Computed values

- CaB₂S₄ (No. 66): MACE-MPA-0 (machine-learned potential) Voigt–Reuss–Hill shear modulus 28.11 GPa, polycrystalline Young's modulus (Hill) 71.05 GPa, VRH Poisson's ratio 0.264, aggregate compressional wave velocity VP 5.936 km/s, aggregate shear-wave velocity VS 3.364 km/s, elastic-constant Debye temperature TD 423.9 K
- MgAgScSe₃ (No. 8): r2SCAN Voigt–Reuss–Hill shear modulus 10.42 GPa, polycrystalline Young's modulus (Hill) 29.23 GPa, VRH Poisson's ratio 0.403, aggregate compressional wave velocity VP 3.897 km/s, aggregate shear-wave velocity VS 1.574 km/s
- Lu₂S₂Te (No. 164): PET-OMat-S (machine-learned potential) Voigt–Reuss–Hill shear modulus 21.89 GPa, polycrystalline Young's modulus (Hill) 59.20 GPa, elastic constant C11 93.21 GPa, elastic constant C12 58.67 GPa, elastic constant C13 51.93 GPa, elastic constant C33 89.48 GPa
- Fe3As (Pm-3m): MACE-MPA-0 (machine-learned potential) Voigt–Reuss–Hill shear modulus 37.33 GPa, polycrystalline Young's modulus (Hill) 101.9 GPa, elastic constant C11 141.0 GPa, elastic constant C12 117.3 GPa, elastic constant C44 76.46 GPa, VRH Poisson's ratio 0.364